Computed values

formula & system & theory & remark & lower limit of log_10[R$_{uptake}$(W(110))/R$_{uptake}$(Si$_{3}$N$_{4}$)] at 150 °C & lower limit of log_10[R$_{uptake}$(W(110))/R$_{uptake}$(Si$_{3}$N$_{4}$)] at 250 °C & lower limit of log_10[R$_{uptake}$(W(110))/R$_{uptake}$(Si$_{3}$N$_{4}$)] at 350 °C & maximum log10 ratio of uptake rates, W(110) over Si$_{3}$N$_{4}$, at 150 °C (upper bound) & maximum log10 ratio of uptake rates, W(110) over Si$_{3}$N$_{4}$, at 250 °C (upper bound) & maximum log10 ratio of uptake rates, W(110) over Si$_{3}$N$_{4}$, at 350 °C (upper bound) \\
\hline
bare W(110) versus amorphous Si3N4 with 4.3 NH2 and 4.3 NH per nm² & initial uptake of HfCl4 after the inhibitor butyltrihydroxysilane (100 Pa; a full layer wherever it stays), precursor at 10 Pa & transition-state theory on optB88-vdW//r²SCAN+rVV10 (no better than guessing on published processes) & r2SCAN+rVV10 missed its lab check on sticking probabilities; first steps on ideal surfaces, not a film's selectivity; one patch of a glass that a learned potential made; the limits are for a further step that takes 1 s or no time; the slab has a lower form; this approach missed its lab check on selectivity; uptake on Si3N4 is rough; uptake on W(110) is rough & -41.1 & -33.7 & -28.2 & -20.7 & -17.2 & -14.4 \\